At the RPBE ΔSCF on r2SCAN+rVV10 geometries level, a C atom (in CO; bonded to O, and to Ru of the surface; one of 2 alike) of reacted dicobalt hexacarbonyl tert-butylacetylene (split into C10H9Co2O4 (on Al and Ru), 2 × CO (on Ru) and H (on Ru)) on bare RuAl(110) (coverage 1.00 per nm²) (remark: its lab check passed, but had no case like this; other products may be lower) shows a BE(C 1s) relative to the Fermi edge with single-line experimental calibration of 285.57 eV.